Simulation summary

| Crystal | Case | measured | Method | Bulk elastic modulus [GPa] |
|---|---|---|---|---|
| alpha-Hf | P = 6 GPa | Hf (hcp, P63/mmc) at ambient pressure: bulk modulus 109 GPa (polycrystal, 298 K) | GGA-PBEsol | 135 |
| fcc Ca | P = 3 GPa | Ca (Fm-3m) at ambient pressure: bulk modulus 17.5 GPa (298 K) | PET-OMAD-S (machine-learned potential) | 26 |